First-principles data

According to HSE06 ΔSCF on r2SCAN+rVV10 geometries, an S atom (bonded to H and C, and to Si of the surface) of intact adsorbed HexSH on dried amorphous SiO2 substrate with exposed, strained silicon sites and 1.4 × 10¹⁴ free OH groups per cm² (surface coverage 0.69 nm⁻²) (remark: its lab check passed, but had no case like this; one small patch, and a learned potential made the glass; the surface is metastable, as it has a lower form) has a S 2p3/2 core ionization energy (relative to the vacuum level of the surface with no adsorbate, calibrated using one experimental peak) of 170.83 eV.
According to r2SCAN ΔSCF on r2SCAN+rVV10 geometries, an S atom (in ClOS; bonded to O and Cl, and to O of the surface) of reacted SOCl2 (split into ClOS (on Hf and O) and Cl (on Hf)) on hydroxylated monoclinic HfO2(-111) surface (2.3 terminal OH/nm², 2.3 bridging OH/nm²) (surface coverage 0.76 nm⁻²) (remark: its lab check passed, but had no case like this; other products may be lower; less sure, as electrons probably drifted into a level that the hole pulls down) has a S 2p3/2 core ionization energy (relative to the vacuum level of the surface with no adsorbate, calibrated using one experimental peak) of 172.58 eV.
According to r2SCAN ΔSCF on r2SCAN+rVV10 geometries, an S atom (bonded to 2 H, and to 2 Ni of the surface) of intact adsorbed H2S on bare NiSi(010), in the setting Pnma, whose b is the shortest axis (coverage 0.89 per nm²) (remark: its lab check passed, but had no case like this; the thin slab distorts; the surface is metastable, as it has a lower form; at best metastable, as a reacted form is lower; a bond of the surface opens) has a binding energy of the S 2p3/2 photoemission line (zero at the Fermi level, calibrated using one measured line) of 164.38 eV.
At the PBEsol ΔSCF on r2SCAN+rVV10 geometries level, an S atom (in SH; bonded to H, and to 3 Ru of the surface) of the adsorbed product of the step H2S → SH* + H* (H2S dissociates at a bond to H) on (2×2)-O/Ru(0001) (0.25 ML, hcp hollow) (surface coverage 0.99 nm⁻²) (remark: the product may have lower forms) shows a binding energy of the S 2p3/2 photoemission line (zero at the Fermi level, calibrated using one measured line) of 162.58 eV.
According to PBEsol ΔSCF on r2SCAN+rVV10 geometries, an S atom (bonded to C) of intact adsorbed COS on bare Ir(111) (coverage 0.98 per nm²) (remark: its lab check passed, but had no case like this; at best metastable, as a reacted form is lower) has a binding energy of the S 2p3/2 photoemission line (zero at the Fermi level, calibrated using one measured line) of 162.00 eV.
According to r2SCAN ΔSCF on r2SCAN+rVV10 geometries, an S atom (bonded to 2 C, and to W of the surface) of intact adsorbed thiophene on pristine W(110) (surface coverage 0.88 nm⁻²) (remark: its lab check passed, but had no case like this; at best metastable, as a reacted form is lower) has a binding energy of the S 2p3/2 photoemission line (zero at the Fermi level, calibrated using one measured line) of 163.28 eV.
According to PBEsol ΔSCF on r2SCAN+rVV10 geometries, an S atom (in C4H4S; bonded to C, and to 2 Mo of the surface) of reacted thiophene (rearranged) on pristine Mo(110) (surface coverage 0.89 nm⁻²) (remark: its lab check passed, but had no case like this; other products may be lower) has a binding energy of the S 2p3/2 photoemission line (zero at the Fermi level, calibrated using one measured line) of 162.47 eV.
At the PBEsol ΔSCF on r2SCAN+rVV10 geometries level, an S atom (bonded to H and C, and to Cu of the surface) of intact adsorbed MeSH on pristine Cu(111) (surface coverage 1.14 nm⁻²) (remark: its lab check passed, but had no case like this) shows a binding energy of the S 2p3/2 photoemission line (zero at the Fermi level, calibrated using one measured line) of 163.70 eV.